DFT results

* triclinic WHg3O6 [P-1, No. 2]: r2SCAN+rVV10 volume 14.8 Å³/atom
* Na4Al3Si3O12(O2) [P1]: r²SCAN volume 12.1 Å³/atom